First-principles data

Q: What does DFT-PBE give for ordered Hf0.5Zr0.5NbO4 [P-4m2] (+1% biaxial strain in the (001) plane)?
A: The a-axis length is 3.622 angstrom, the c lattice constant is 10.27 angstrom, the density ρ is 7.191 g cm⁻³, the nearest-neighbor distance averaged over all atoms is 2.065 angstrom, the distance from zirconium to the closest atom in its first coordination shell is 2.082 angstrom and the longest center-to-vertex distance in the Zr coordination polyhedron is 2.082 angstrom.

Q: What does DFT-PBE give for VMoN2 [P-6m2]?
A: The a-axis length is 2.822 angstrom, the c lattice constant is 5.474 angstrom, the density ρ is 7.693 g cm⁻³, the nearest-neighbor distance averaged over all atoms is 2.113 angstrom, the distance from nitrogen to the closest atom in its first coordination shell is 2.099 angstrom and the longest center-to-vertex distance in the N coordination polyhedron is 2.157 angstrom.

Q: What does MACE-MPA-0 (machine-learned potential) give for potassium hexaiodotellurate(IV) (K2TeI6) [Fm-3m]?
A: The lowest zone-centre optic mode frequency (negative when imaginary) is -37.97 cm-1.

Task: estimate the DFT-PBE result for ordered Ge0.25Si0.75 [Fmm2].
Answer: a-axis length 3.905 angstrom, cell parameter along the b axis 9.514 angstrom, c lattice constant 9.630 angstrom, density ρ 2.913 g cm⁻³ and nearest-neighbor distance averaged over all atoms 2.379 angstrom